First-principles data

With RPA@r2SCAN, we obtain for SrCl2 (P-3m1) a formation energy per atom of -2.76 eV/atom. Experimentally, SrCl2 (cubic, Fm-3m) has a formation enthalpy of -828.9 kJ/mol (298 K).
Calculations on PbHg2Zn2Se5 (No. 160) with MS0 (remark: doubtful: it includes the strain energy of another functional's geometry) yield a formation energy per atom of -0.38 eV/atom.
With DFT-r2SCAN, we obtain for In6Al2O (Fm-3m) a formation energy per atom of -0.02 eV/atom.
Calculations on HfZrVN2 (Cm) with DFT-r2SCAN yield a formation energy per atom of -1.57 eV/atom.
Calculations on Cr3Mo3Ge2 (No. 155) with r2SCAN+rVV10 yield a formation energy per atom of -0.02 eV/atom.
Calculations on AgC2N3 (No. 63) with rVV10 yield a formation energy per atom of 0.32 eV/atom.
Calculations on NiVO4 (No. 74) with GAM (remark: doubtful: it includes the strain energy of another functional's geometry) yield a formation energy per atom of -1.14 eV/atom.
Calculations on InGaP2 (No. 156) with RPA@r2SCAN yield a formation energy per atom of -0.37 eV/atom.
With PET-OMat-S (machine-learned potential), we obtain for Fe2PtPdNi2 (No. 123) a formation energy per atom of -0.07 eV/atom.
Calculations on Ta2Si6C7Ge (No. 160) with DFT-PBEsol yield a formation energy per atom of 0.04 eV/atom.
With r2SCAN+rVV10+SOC, we obtain for Pt3PbSb2 (Cmcm) (remark: doubtful: it includes the strain energy of another functional's geometry) a formation energy per atom of -0.34 eV/atom.
With DFT-PBEsol, we obtain for Li2LaRh (No. 63) a formation energy per atom of -0.24 eV/atom.
Calculations on LaCoNiGa5 (No. 15) with SevenNet-0 (machine-learned potential) yield a formation energy per atom of -0.50 eV/atom.
Calculations on TaTi2C (No. 65) with DFT (LDA) (remark: doubtful: it includes the strain energy of another functional's geometry) yield a formation energy per atom of -0.44 eV/atom.
Calculations on Ba2AlGaSn2H2 (No. 156) with DFT-PBEsol yield a formation energy per atom of -0.56 eV/atom.
Calculations on NbRu4Al3 (No. 123) with DFT-HSE06 yield a formation energy per atom of -0.89 eV/atom.
With DFT (LDA), we obtain for W3NbAl2N2 (No. 156) (remark: doubtful: it includes the strain energy of another functional's geometry) a formation energy per atom of -0.37 eV/atom.
With DFT-PBEsol, we obtain for LaZnGa (No. 74) a formation energy per atom of -0.50 eV/atom.
With DFT-r2SCAN, we obtain for TiTa2Mo (No. 221) a formation energy per atom of -0.04 eV/atom.
With DFT-PBEsol, we obtain for LiYbRhSb (No. 216) a formation energy per atom of -0.69 eV/atom.
Calculations on TiCoPtAl (No. 51) with SevenNet-0 (machine-learned potential) yield a formation energy per atom of -0.73 eV/atom.
With DFT-r2SCAN, we obtain for SiGe (No. 95) a formation energy per atom of 0.01 eV/atom.
With rMS-RPBEl, we obtain for BaCu2O3 (No. 65) (remark: doubtful: it includes the strain energy of another functional's geometry) a formation energy per atom of -1.15 eV/atom.
Calculations on NaBaCdP (No. 129) with DFT-HSE06 yield a formation energy per atom of -0.37 eV/atom.
Calculations on Mn3Pd5 (No. 123) (ferromagnetic) with DFT-r2SCAN yield a formation energy per atom of -0.42 eV/atom.
Calculations on Ag2HfCl6 (R-3) with DFT (LDA) (remark: doubtful: it includes the strain energy of another functional's geometry) yield a formation energy per atom of -1.35 eV/atom.
With DFT (LDA), we obtain for Y3Cr5O12 (No. 230) (remark: doubtful: it includes the strain energy of another functional's geometry) a formation energy per atom of -2.86 eV/atom.
Calculations on Ba7Y3S2 (Cmmm) with DFT-HSE06 (remark: doubtful: it includes the strain energy of another functional's geometry) yield a formation energy per atom of -0.44 eV/atom.
With LAK, we obtain for BaNbSb2O8 (No. 164) (remark: doubtful: it includes the strain energy of another functional's geometry) a formation energy per atom of -2.04 eV/atom.
Calculations on W4N3 (No. 65) with DFT-HSE06 (remark: doubtful: it includes the strain energy of another functional's geometry) yield a formation energy per atom of -0.06 eV/atom.
With DFT-r2SCAN, we obtain for CeTi2B2 (No. 139) a formation energy per atom of -0.27 eV/atom.
With WC, we obtain for BaBi2Ta2O9 (No. 139) (remark: doubtful: it includes the strain energy of another functional's geometry) a formation energy per atom of -2.40 eV/atom.